{"compound": "Ca3IrIn3Sn2", "space_group": "P-62m", "system": "(0001) surface, ending in In3Sn2 over Ca3Ir", "method": "r2SCAN", "E_vac − E_F [eV]": 4.70}
{"compound": "CdSb-type zinc monoantimonide", "system": "point defect N(Sb)", "method": "r²SCAN with HSE06 band edges", "E_ZPL (hole capture, initial charge -1) [eV]": 0.36, "reorganization energy for hole capture by the q = -1 defect [eV]": 0.11, "mean phonon energy of the q → q + 1 hole-capture transition with q = -1 [meV]": 17, "lower bound on the Huang–Rhys factor S for hole capture in charge state -1": 6.3, "classical barrier height E_b for nonradiative h⁺ capture at q = -1 [eV]": 0.16, "photoluminescence peak energy for radiative recombination of a valence-band hole with the defect in charge state -1 [eV]": 0.26}
{"compound": "YTi0.25Cr0.75O3", "space_group": "Pnma", "system": "random solid solution", "method": "r²SCAN+U", "formation enthalpy [eV atom⁻¹]": -3.31}
{"compound": "As2Se3", "space_group": "P-1", "system": "interstitial As", "method": "r²SCAN+rVV10 with HSE06 band edges", "donor level (0/+1) above E_v [eV]": 0.85, "donor level (0/+1) below E_c [eV]": 1.05, "acceptor level (-1/0) above E_v [eV]": 0.95, "acceptor level (-1/0) below E_c [eV]": 0.95}
{"compound": "h-BN", "space_group": "P63/mmc", "system": "C on N's site next to Mg on B's site", "method": "PBE0", "donor level (0/+1) above E_v [eV]": 1.14}
{"compound": "sulvanite-type copper tantalum telluride", "system": "point defect Va(Cu), under the most favorable growth conditions for the defect", "method": "r²SCAN+rVV10 with HSE06 band edges", "defect formation energy E^f for a mid-gap Fermi level [eV]": 0.32}
{"compound": "lanthanum lutetium oxide", "space_group": "Pnma", "system": "point defect H(i)", "method": "r²SCAN with HSE06 band edges", "remark": "further charges may be stable", "transition level (-1/+1) above E_v [eV]": 3.58, "transition level (-1/+1) below E_c [eV]": 2.78}
{"compound": "Mo2GaC MAX phase", "space_group": "P63/mmc", "system": "(10-10) surface, ending in Ga (out of Mo2Ga) over 2 Mo (out of Mo2Ga) and 2 C", "method": "r2SCAN", "mean in-plane tensile surface stress [N/m]": 2.7}